Simulation summary

## Ruddlesden-Popper Ba2PbO4 (I4/mmm)
r2SCAN+rVV10 results
CBM effective mass: 0.47 m_e

## β-Cd$_{3}$TeO$_{6}$
r2SCAN+rVV10 results
CBM effective mass: 0.25 m_e